Simulation summary

| crystal | space group | system | theory | remark | result |
|---|---|---|---|---|---|
| amorphous InZnO_x (In/Zn = 5/1) | - | O atom (bonded to 3 In at 2.09 to 2.25 Å), quenched structure 5, no defects | r2SCAN with semicore states | such values missed their lab check; a learned potential made the glass | NQCC C_Q for ¹⁷O 3.65 MHz |
| Ru(acac)3* + O* → Ru(acac)2* + CH3C(O)2CHC(CH3)O* on Ru(10-11) | - | acac: acetylacetonate | rev-vdW-DF2 | this method missed its lab check; close to its periodic image, so may depend on the cell's size; the saddle is only one stage's, and another may be higher; the barrier may be far too high, as the path may not begin at the reactant's lowest pose; DFT didn't follow the whole path | activation barrier with respect to the separately adsorbed reactants 1.94 eV |
| amorphous multicomponent oxide with In, Ga and Zn cations in a mole ratio of 5:1:6 | - | O atom (bonded to 2 In and 1 Zn; 2.87 Å from the defect) at an O vacancy holding one H (charge +1; as H on metal; the missing O was bonded to 2 In and 1 Ga; nearest metals Ga at 1.8 Å, In at 2.5 Å, In at 2.5 Å, Zn at 3.2 Å and In at 3.6 Å) | HSE06 on r2SCAN geometries | such values missed their lab check; a learned potential made the glass | NQCC C_Q for ¹⁷O 4.84 MHz |
| gaseous W(O)Et4 | - | name: tetraethyloxotungsten | binary-encounter-Bethe (BEB) theory on G0W0 levels//ωB97X-D3(BJ) | not checked against measurements | total electron-impact ionization cross section at 70 eV 32.6 Å²; total electron-impact ionization cross section at 100 eV 31.5 Å²; total electron-impact ionization cross section at 200 eV 24.8 Å²; total electron-impact ionization cross section at 500 eV 14.5 Å²; total electron-impact ionization cross section at 1000 eV 8.74 Å² |
| [Y(NO3)(OH)(H2O)5]⁺(aq) | - | distorted dodecahedral, singlet, ligand bound by 2 O; ligand, in any protonation state: nitrate | ωB97M-V/SMD//B3LYP-D4 with no outer waters | - | lowest Wiberg bond index from yttrium to the ligand's O 0.22; largest Y–O(ligand) Wiberg bond index 0.24; Wiberg bond order of the Y–hydroxide bond 0.73; lowest Y–H2O bond order (Wiberg) 0.29; highest WBI among the Y–H2O bonds 0.31 |
| tetragonal titanium aluminide (TiAl) | P4/mmm | free-standing (111) slab, 1.85 nm thick,, 8 atomic layers thick, transport along [11-2] at 300 K, indices refer to the four-atom unit cell | DFT (r2SCAN) | not checked against measurements; a lower magnetic state may have been missed; magnetic here, unlike the bulk, perhaps spuriously; functionals differ widely on its moments | ballistic-limit G/W 11.0 G₀/nm; ballistic conductance per unit area 0.461 ×10¹⁵ S/m²; area-normalized ballistic conductance relative to bulk 0.580; conductivity ratio σ/σ_bulk assuming equal, constant relaxation times 0.451; majority-spin ballistic conductance fraction G_maj/(G_maj + G_min) 53 % |
| ligand redistribution Nb(CH3)3F2(g) + Al(CH3)3(g) → Nb(CH3)4F(g) + Al(CH3)2F(g) | - | - | ωB97X-D3(BJ) | - | r_Nb–C (new bond in product 1) 2.16 Å; MBO of the newly formed Nb–C bond in product 1 1.08; first product's Hirshfeld charge on niobium 0.89 e; Al-F distance (new bond, second product) 1.67 Å; Al-F Mayer BO (bond formed, product 2) 1.06; charge on the aluminum centre in the second product by Hirshfeld partitioning 0.65 e |
| the reaction Rh(CH2CHCH2)(CO)2* → Rh(CO)2* + CH2CHCH2* on Al/Rh-terminated RhAl(110) precovered with 15.8 Al per nm² | - | 1.01 nm² cell | harmonic transition-state theory on r2SCAN+rVV10//rev-vdW-DF2 | the same calculation in rev-vdW-DF2 missed its lab check on clean surfaces' barriers; the surface itself rearranges; DFT didn't follow the whole path; the saddle is mainly another motion than the bond's breaking; may be too fast, as any rise to the separated fragments isn't counted | log10(kf/s⁻¹) at 200 °C 12.7; log10(kf/s⁻¹) at 300 °C 12.9; log10(kf/s⁻¹) at 400 °C 13.0; log10 γ at 300 °C, γ = reaction probability per gas-surface collision 0.0 |
| w-aluminum nitride | - | Be–vacancy defect pair (Be_Al–V_N), M_tot = 1 μ_B at q = +1, M_tot = 0 μ_B at q = 0 | DD-r2SCAN | - | mass-weighted displacement ΔQ between charge states +1 and 0 2.35 amu^½ Å; largest atom displacement on changing charge state, +1/0 0.34 Å |
| rhombohedral BaTiO3 | R3m | Rh on Ti's site, in the growth that favours it most, with chemical potentials relative to the elements of -0.9 eV for Rh and -8.59 eV for Ti | r2SCAN with HSE06 band edges | the defect may not keep this charge in a larger cell; not checked against measurements | formation energy at the VBM for charge state -3 9.97 eV |
| orthorhombic Ni5Al3 | Cmmm | random distribution of Ni on the Al sublattice, 17% of Al sites or 6.2 defects per 100 total sites, initial magnetic moments parallel, no phonons, isotropic average | LDA + Kubo-Greenwood on PBEsol geometries | - | spin-resolved residual resistivity for spin aligned with the starting magnetization 140 uOhm cm; ρ0↓ (↓ = spin antiparallel to the starting moments) 140 uOhm cm |
| amorphous InGaO_x (In/Ga = 1/5) | - | O atom (neighbours Ga at 1.83 Å (which has 4 O), Ga at 1.88 Å (4 O), Ga at 2.14 Å (5 O)), quenched, defect-free, sample ID 2, 1 eV broadening applied, energy calibrant: measured ZnO peak | r2SCAN with a full core hole | not checked against measurements; a learned potential made the glass | O K-edge σ_abs at peak 1 of 2 1.06 Mb; cross section at the 2nd of 2 maxima in the O K-edge NEXAFS 0.83 Mb |
| Ru replacing Sc at the coincidence heterointerface of Al3Sc(111) and the Ti-terminated (111) face of TiN | - | area per solute 0.87 nm², supercell with 1:4 surface cells, rotation angle 0°, in-plane strains in TiN of -3.4% and -3.4% | DFT (r2SCAN) | not checked against measurements; an idealized interface, with no sites tried inside the TiN | E_seg,min (from a substitutional site in bulk Al3Sc, negative if bound) -1.36 eV |
| LaAlO3 in non-crystalline form | - | reaction La-O + CH3OH → La-OCH3 + H-O of one molecule with one La-O bond, at a typical 2.68 Å La–O bond (attacked La with CN = 6 to O, leaving O bound to 1 Al + 3 La, angles 92°, 100° and 141° to the bond), at the saddle point | r2SCAN+rVV10 | a learned potential made the glass; other bonds change too; the attacked bond doesn't fully break | net atomic charge on the attacked La (Bader) 2.15 e; atoms-in-molecules (AIM) net charge of the leaving oxygen -1.50 e; Bader charge q of the O from the incoming molecule -1.26 e; q_Bader(transferred H) 0.62 e |
| H interstitial near the interfaces of HfO2 on SiO2 on Si(001) | - | interface 3, second contact of SiO2 with HfO2, 2.8 Å into a-SiO2, charge +1: bonded to 1 O, charge -1: bonded to 1 Si | HISS | one site in one model; shallow levels aren't counted; includes a wider rearrangement of the stack; its rebonding leaves an atom further out short of a bond | thermodynamically stable charge state with the Fermi level at the Si valence band maximum 1 e; equilibrium defect charge for the Fermi level at EC of Si -1 e |
| cubic gold (Au) | Fm-3m | Cu diffusion via vacancies, substituting for Au, as a complex with a vacant Au site | optB86b-vdW on r2SCAN geometries | not checked against measurements | migration barrier in all three dimensions 0.57 eV; highest transition-state energy among the impurity hops, referenced to the ground-state impurity–vacancy complex 0.57 eV; solute–vacancy binding energy (positive = attractive) 0.01 eV |
| gas-phase dissociation Ti(OMe)4(OMe2)⁻ → Ti(OMe)4⁻ + Me2O | - | - | ωB97M-V//ωB97X-D3(BJ) | not checked against measurements | dissociation energy at 0 K 0.39 eV |
| otherwise bare GaN(10-10) | - | reaction NH3(g) + CH3* → NH2* + CH4(g) (exchange with a surface group; the molecule's H atom bonds to the surface group's C atom, and the rest of the molecule stays on the surface) at a surface B atom next to N, H on an adjacent N, 1.32 nm² surface cell | transition-state theory on rev-vdW-DF2//r2SCAN+rVV10 | not checked against measurements | log rate (base 10, s⁻¹ per free site) with the gas at 1 Torr as the initial state, at 700 °C 0.9; log rate (base 10, s⁻¹ per free site) with the gas at 1 Torr as the initial state, at 900 °C 1.3; log rate (base 10, s⁻¹ per free site) with the gas at 1 Torr as the initial state, at 1100 °C 1.6; log10 k (s⁻¹) for barrier crossing from the adsorbed state, 700 °C 4.7; log10 k (s⁻¹) for barrier crossing from the adsorbed state, 900 °C 6.2; log10 k (s⁻¹) for barrier crossing from the adsorbed state, 1100 °C 7.3 |
| Ga vacancy with added 3 H near the interface of SiO2 on the polar faces of GaN | - | 3.3 Å deep in GaN, interface 1, Ga-face (0001) GaN/SiO2 | hybrid DFT (HSE06) | one site in one model; this method missed its lab check | isotropic 14N hyperfine splitting constant of the atom bearing the most spin density, in the +1 charge state 29.3 MHz |
| amorphous In-Ga-Zn oxide (In:Ga:Zn = 2:1:3) | - | O atom (neighbours Zn at 1.98 Å (which has 4 O), In at 2.05 Å (4 O), In at 2.22 Å (6 O); 2.28 Å from the defect) at an O vacancy (charge +2; the missing O was bonded to 3 In and 1 Zn; nearest metals Zn at 2.1 Å, In at 2.2 Å, In at 2.4 Å, In at 2.6 Å and In at 3.5 Å) | r2SCAN with half a core hole | such values missed their lab check; a learned potential made the glass; includes a lasting rearrangement of the glass | E_onset(with defect) − E_onset(without defect) for the same atom's O K-edge absorption -0.11 eV; O K-edge absorption centroid shift relative to the same atom without the defect -0.30 eV |
| amorphous In-Zn oxide (In:Zn = 2:1) | - | O atom (neighbours Zn at 1.94 Å (which has 4 O), In at 2.15 Å (6 O), Zn at 2.21 Å (5 O), In at 2.23 Å (5 O)), defect-free, quenched sample 4, 1 eV broadening, energy scale calibrated to ZnO's measured peak | LAK with a full core hole on r2SCAN geometries | such values missed their lab check; a learned potential made the glass | photon energy at which the O K-edge absorption cross section first reaches 0.25 Mb 531.30 eV; center of gravity of the O K-edge absorption from 528 to 548 eV 538.34 eV; energy of the 1st of 3 peaks in the oxygen K-edge X-ray absorption spectrum 532.8 eV; O K-edge absorption peak energy (2nd of 3 peaks) 538.0 eV; energy of the 3rd of 3 peaks in the O K-edge XAS spectrum 542.9 eV |
| interstitial O in amorphous In-Ga-Zn-O with an In:Ga:Zn atomic ratio of 3:1:1 | - | EF at the CBM, referenced to ½O2 | HSE06 (relaxed in HSE06) | a learned potential made the glass; not checked against measurements, and a related check on crystals missed | standard deviation of the formation energy over sites, charge state 0 0.23 eV |
| atomic N adsorbed on fluorinated MgO(111), with 13.1 bridging F per nm² | - | coverage 1.09 per nm² | ωB97M-V//r2SCAN+rVV10 | not checked against measurements | ΔE_ads (negative means binding) -0.06 eV; Ead referenced to 0.5 N2 4.95 eV |
| MgZnO2 (Pmc21) with Nb on 6.25% of the Zn sites (1.3×10²¹ cm⁻³) | - | ordered alloy, periodic array of neutral dopants, at the undoped r2SCAN lattice, no spin-orbit coupling | TASK on r2SCAN geometries | not checked against measurements | magnetic moment per impurity atom 2.05 μ_B; local magnetization on Nb 1.58 μ_B; local magnetic moment on the neighbors of Nb 0.01 μ_B |
| aqueous-phase rupture of the Si–O linkage in Si(OSiH3)(OH)F-OSiH3, a cluster mimicking SiO2, by a pair of HF molecules | - | explicit solvation by 3 extra waters, 1 molar etchant in preassociated form, associative channel | r2SCAN-D4/SMD//B3LYP-D4 | this method missed its lab check | Gibbs free energy of the product complex relative to the separated reactants at 25 °C 6.5 kJ mol⁻¹ |
| Si(110), with one H on each top Si atom, then modified (added H: 9.6 per nm²) | - | recoil ejection of SiH3 from the surface, kick along the outward normal to the group SiH3 as a whole, which has 1 Si-Si bond to the surface and whose Si lies 2.44 Å below the highest atom, 1.25 nm² cell at 0 K, one trajectory after a recoil of 8.292 eV | r2SCAN molecular dynamics | - | force on the SiH3 group directed back towards the surface at 7.39 fs 1.46 eV/Å; force on the SiH3 group directed back towards the surface at 14.99 fs 1.16 eV/Å; force on the SiH3 group directed back towards the surface at 22.61 fs 0.38 eV/Å; force on the SiH3 group directed back towards the surface at 29.8 fs 0.17 eV/Å; force on the SiH3 group directed back towards the surface at 37.55 fs 0.30 eV/Å; force on the SiH3 group directed back towards the surface at 45.65 fs 0.67 eV/Å |
| pristine (10-10) face of GaN | - | ordered monolayer of the sulfonic acid C6H6O3S (R-SO3H → RSO3* + H*, R = phenyl, H* on a surface anion), 2.43 molecules/nm², 2 per cell | rev-vdW-DF2 | this kind of calculation missed its lab check | SAM thickness (uncoated surface's top atom to molecules' top atom, H atoms excluded) 5.0 Å |
| reaction NiCp2* + H* → Ni(Cp)* + CpH* on Ni/Si-terminated NiSi(111) precovered with 2.6 H per nm² | - | cell cross-section 1.54 nm^2 | rev-vdW-DF2 | this method missed its lab check on clean surfaces' barriers; the layer rearranges into a higher form than its reference, and a lower one may exist; the path may rise further; the barrier may be too low, as DFT didn't follow the whole path; only an estimate, as no saddle converged | activation barrier with respect to the separately adsorbed reactants 0.94 eV |
| 4H-SiC | P63mc | Al on C's site, on the quasi-cubic site of C, net spin 0 μB at charge +5 and 1 μB at charge +4 | HISS | it has rearranged away from the named sites; an unsure charge correction; such barriers missed their lab check, and real ones can be far lower | classical hole capture barrier at charge +4 from the configuration coordinate diagram 0.03 eV; nonradiative hole capture barrier in the Marcus approximation, charge state +4 before capture 0.03 eV |
| gaseous C6F5 | - | name: pentafluorophenyl radical | G0W0@ωB97X-D3(BJ)//ωB97X-D3(BJ) | not checked against measurements | IE of occupied level 19, numbered from the top with degenerate levels merged 25.3 eV; IE of occupied level 20, numbered from the top with degenerate levels merged 28.5 eV; IE of occupied level 21, numbered from the top with degenerate levels merged 39.2 eV |
| amorphous multicomponent oxide with In, Ga and Zn cations in a mole ratio of 1:4:1 | - | Ga atom (bonded to 5 O; 3.47 Å from the defect) at an O vacancy holding one H (charge -1; as H on metal; the missing O was bonded to 3 Ga and 1 Zn; nearest metals Ga at 1.5 Å, Ga at 1.8 Å, Zn at 2.2 Å, Ga at 2.4 Å and Zn at 3.4 Å) | DFT (r2SCAN) | such values missed their lab check; a learned potential made the glass; it may ionize in a larger cell; metals trap two of the electrons, and in HSE06 such forms are almost never as stable as charge +1 | C_Q(⁷¹Ga) -14.7 MHz; EFG asymmetry parameter η 0.11 |
| amorphous Si40O70 cell representing SiOₓ at x = 1.75 | - | reaction Si-O + HCl → Si-Cl + H-O of one molecule with one Si-O bond, scission of a representative 1.63 Å bond, with 4 O around the attacked silicon and 2 Si subtending 137° at the leaving oxygen | r2SCAN+rVV10 | the glass is a bond-switching model; rough, as the saddle's unstable mode wasn't resolved | zero-point energy correction to the transition-state energy relative to the free gas and the empty glass 0.09 eV |